Computed values

r²SCAN predicts that a pair made of zirconium at the aluminum position and gallium at the aluminum position (Zr$_{\mathrm{Al}}$–Ga$_{\mathrm{Al}}$) in α-Al$_{2}$O$_{3}$ (charge +1) has a Bader charge of O (mean over 3 atoms 1.5 Å from the defect's centre) of -1.53 e, a Bader charge of O (mean over 3 atoms 2.8 Å from the defect's centre) of -1.56 e, a Bader charge of O (mean over 3 atoms 2.9 Å from the defect's centre) of -1.55 e, a Bader charge of Al (mean over 3 atoms 2.9 Å from the defect's centre) of 2.52 e and a Bader charge of Al (mean over 2 atoms 3.0 Å from the defect's centre) of 2.52 e.
PBEsol predicts that the band of the O-H stretch of OH bonded to Hf and Si (one mode per cell) at the reacting site before the step O-Hf(OMe)3* + H2S → O-Hf(OMe)2(SH)* + MeOH (earlier: Hf(OMe)4 monomer binds at O-H and loses OMe as MeOH) on α-cristobalite SiO2(101) with 4.9 single silanols per nm² (1.6 nm² cell) has a mean length of the stretching bonds of 0.985 Å.
PBEsol on r2SCAN geometries predicts that vanadium impurity atoms dissolved in cubic NiSi$_{2}$ (Fm$\bar{3}$m) (rich limits set by the pure elements or spontaneous vacancies, ignoring other compounds) (remark: not checked against measurements; this route is in doubt) has an equilibrium activation energy of diffusion as an interstitial, from its most stable site (Ni-rich) of 5.51 eV and an equilibrium activation energy of diffusion as an interstitial, from its most stable site (Si-rich) of 5.51 eV.
r²SCAN gives a pair made of magnesium at the hafnium position and carbon at the oxygen position (Mg$_{\mathrm{Hf}}$–C$_{\mathrm{O}}$) in polar orthorhombic HfO$_{2}$ (Pca2$_{1}$) (charge +4, at a 4-fold site of O, C1 symmetry) a mean distance from C to 3 O neighbours (for the defect's C) of 1.289 Å, a mean distance from Mg to 3 O neighbours (for the defect's Mg) of 1.912 Å and a net spin moment of 0 μB.
ωB97M-V/SMD//B3LYP-D4 predicts that the first transition state in the aqueous oxidation of the Si-H bond of Si(GeH3)3-H (a cluster model of SiGe) by H2O2 with NH3 (3 further explicit waters, etchant at 1 mol/L, its parts already together, multistep oxidation; at this point: Si-O forms) has a Si-H Wiberg bond order (bond to the leaving group) of 0.93, an intrinsic atomic orbital charge on the central Si of 0.29 e, an intrinsic atomic orbital charge on the leaving H of -0.12 e and a Si-O Wiberg bond order (forming bond) of 0.17.
ωB97M-V/SMD//B3LYP-D4 with no outer waters and a literature proton hydration energy predicts that the reaction [Pb(C$_{2}$H$_{4}$NO$_{2}$)(H$_{2}$O)$_{3}$]⁺ ⇌ [Pb(C$_{2}$H$_{4}$NO$_{2}$)(OH)(H$_{2}$O)] + H$_{2}$O + H⁺ in aqueous solution (ligand, in any protonation state: glycinate) (remark: this method missed its lab check; the method's mean absolute error on like measurements is 4.1 log units) has a pKa at 25 °C of 6.0 and a standard Gibbs energy of reaction at 25 °C of 34.0 kJ/mol.
LAK on r2SCAN geometries predicts that an O atom (bonded to 3 Ga at 1.85 to 2.03 Å) in amorphous Ga$_{2}$O$_{3}$ (a-Ga$_{2}$O$_{3}$) (defect-free, quenched sample 7) (remark: such values missed their lab check; a learned potential made the glass) has a quadrupole coupling C_Q of ¹⁷O of 5.67 MHz.
r2SCAN+rVV10//rev-vdW-DF2 gives CH$_{3}$O adsorbed on O-precovered Mo(110) with 6.2 O atoms per nm² (1.12 nm² cell) (remark: the same calculation in rev-vdW-DF2 missed its lab check on clean surfaces) a formation energy (against CH4(g), H2O(g) and H2(g)) of -0.52 eV and a change in adsorption energy from the clean surface (positive if weaker) of 0.05 eV.
LDA predicts that layered Al-doped Pca2₁ ZrO$_{2}$, Al on 6.25% of cation sites filling adjacent cation planes ⊥ b in turn, with compensating vacancies on 1.56% of O sites (stress-free, Zr30Al2O63 cell, uniform polarization reversal with oxygen crossing the cation planes, through Pbcm) (remark: the same calculation in r2SCAN+rVV10 missed its lab check; real films switch at far lower fields) has an intrinsic coercive field from the path's steepest slope (forward) of 14.3 MV/cm and an intrinsic coercive field from the path's steepest slope (backward) of 16.3 MV/cm.
LAK on r2SCAN geometries gives an O atom (bonded to 3 Ga at 1.82 to 1.93 Å) (the higher in coupling of 2 such) in amorphous gallium zinc oxide with an atomic Ga:Zn ratio of 5:1 (defect-free, quenched sample 3) (remark: such values missed their lab check; a learned potential made the glass) a quadrupole coupling C_Q of ¹⁷O of 5.30 MHz.
r2SCAN+rVV10 predicts that Ruddlesden-Popper Ca4Ti3O10 ((001) film at +2% biaxial strain, space group Pc, the ideal Ruddlesden-Popper cell's axes a ≤ b) (remark: this method missed its lab check; the Ruddlesden-Popper cell can't hold tilts that may lower it; the cell is polar, so this may be a frozen ferroelectric's response; r2SCAN+rVV10 missed a lab check of how strain shifts anatase's soft mode) has a soft-mode frequency along a of 131 cm-1, a soft-mode frequency along b of 131 cm-1, a soft-mode frequency along c of 346 cm-1, a soft-mode share of the ionic permittivity along a of 0.16, a soft-mode share of the ionic permittivity along b of 0.16 and a soft-mode share of the ionic permittivity along c of 0.23.
r²SCAN predicts that Al-for-Ta substitution in amorphous Ta$_{50}$C$_{25}$N$_{25}$ (mean over sites) (remark: not checked against measurements; a learned potential made the glass; some hops end in hardly any well; only 1 site gave a value; sites were chosen for an easy hop of the host's atom) has an activation energy of the vacancy hop relative to Ta's own (barrier difference less binding) of -1.88 eV.